First-principles data

compound & space group & system & theory & atomic volume [A^3/atom] \\
\hline
AgCuZn$_4$ & #12 & - & PBEsol & 13.8 \\
TiFe$_5$Co$_3$ & #44 & - & SevenNet-l3i5 (machine-learned potential) & 11.7 \\
TiMo$_2$Mn & #216 & - & vdW-DF-C09 & 14.1 \\
TiNbSn$_2$As$_2$ & #99 & biaxially strained by +4.5% in the (001) plane & BEEF-vdW & 21.8 \\
Sc$_4$Au$_3$Cu & #123 & biaxially strained by -0.75% in the (001) plane & MACE-MPA-0 (machine-learned potential) & 19.0 \\
Ca2Ir4InGe3 & P-4m2 & -2.4% uniaxial strain along [001] & PBEsol & 18.4 \\
PbGe$_2$Si$_5$ & #25 & under 2 GPa pressure & PBEsol & 22.1 \\
CdI2-type hafnium disulfide & - & -2% [0001] uniaxial strain & HSE06+D3 & 22.3 \\